Cs₂KGdAt₆ in Fm3̄m, No. 225 / r2SCAN+rVV10 / Gd atomic magnetic moment μ(Gd): 7.01 Bohr magnetons